DFT results

Within r2SCAN, the Al-C pair (Al on Ru's site and interstitial C) in Ru [P63/mmc] (96-site supercell, 3.33 Å apart, sharing 3 host neighbours, C beside 6 Ru) is found to have a nearest C–Ru separation of 1.99 angstrom.
Si on In's site in zinc-blende InP [F-43m] (charge +1, no free-carrier scattering, 1e20 defects/cm³) was studied in r2SCAN + T-matrix and Boltzmann transport (remark: this method missed its lab check on dopants that give free carriers; the defect's scattering is probably a little low), where its suppression of the phonon thermal conductivity at 300 K equals 53 % and its 300 K thermal resistivity rise due to defects equals 17 m K/kW.
the gas-phase dissociative ionization e⁻ + Mn(EtCp)2 → Mn(EtCp) + EtCp⁺ + 2 e⁻ was studied in r2SCAN-D4//ωB97X-D3(BJ) (remark: not checked against measurements; a ground state's spin is unsure), where its thermochemical reaction threshold ΔE(0 K) equals 10.73 eV.
Within PBE0-D3(BJ)//ωB97X-D3(BJ), the gas-phase dissociation SiHFClI → SiHClI + F (remark: not checked against measurements) is found to have a BDE at 0 K of 6.20 eV.